{"formula": "B11BeZr6", "sg": "No. 189", "xc": "r2SCAN meta-GGA", "volume per atom [A^3/atom]": 10.5}